Computed values

| compound | symmetry | functional | result |
|---|---|---|---|
| LaMnGa<sub>3</sub> | I-4m2 | r2SCAN | Mn atomic magnetic moment μ(Mn) 3.86 μ_B |
| Ac<sub>2</sub>FeNpO<sub>8</sub> | P-1 | r²SCAN+U | Fe atomic magnetic moment μ(Fe) 2.56 μ_B |
| BaIr | P63/mmc | r²SCAN+rVV10 | Ba atomic magnetic moment μ(Ba) 0.04 μ_B |
| Mg<sub>2</sub>MnPuO<sub>6</sub> | R3 | r²SCAN+U | Mn atomic magnetic moment μ(Mn) 2.79 μ_B; Pu atomic magnetic moment μ(Pu) 3.50 μ_B |
| monoclinic potassium thallium uranium chloride KTl2UCl6 | C2/m | r²SCAN+U | U atomic magnetic moment μ(U) 2.71 μ_B |
| Ba<sub>2</sub>Cu<sub>3</sub>O<sub>4</sub>Br<sub>2</sub> | I4/mmm | r2SCAN | O atomic magnetic moment μ(O) 0.08 μ_B |
| La<sub>5</sub>ScMg<sub>6</sub> | Cmmm | r2SCAN | Sc atomic magnetic moment μ(Sc) -0.12 μ_B |
| CoNi2Cu | R3m | r2SCAN | Co atomic magnetic moment μ(Co) 2.00 μ_B |
| Fe<sub>5</sub>Zn<sub>2</sub>B<sub>2</sub> | Cmce | r2SCAN | Zn atomic magnetic moment μ(Zn) -0.06 μ_B; B atomic magnetic moment μ(B) -0.13 μ_B |
| Nb<sub>3</sub>VTe<sub>6</sub> | P6<sub>3</sub>22 | r²SCAN+rVV10 | V atomic magnetic moment μ(V) 2.12 μ_B |
| CoMn<sub>2</sub>FeN<sub>4</sub> | I-4 | r2SCAN | Co atomic magnetic moment μ(Co) 2.13 μ_B; Fe atomic magnetic moment μ(Fe) 3.12 μ_B; N atomic magnetic moment μ(N) 0.18 μ_B |
| NaLiNpBr6 | P-31c | r²SCAN+U | Np atomic magnetic moment μ(Np) 2.99 μ_B |